First-principles data

PdNi5GeSi5 in Pmm2, no. 25 by MACE-MPA-0 (machine-learned potential) (remark: doubtful; without LO-TO splitting) -> highest phonon wavenumber at q = 0 (without LO–TO splitting) 347 cm⁻¹
ReSSe in P63mc, no. 186 by PBE+D3(BJ) -> ρ_calc 9.262 g/cc, average nearest-neighbor distance 2.436 Å, unit cell dimension a 3.126 Å, lattice constant c 12.60 Å, avg. NN distance at the Re site (6 neighbors) 2.471 Å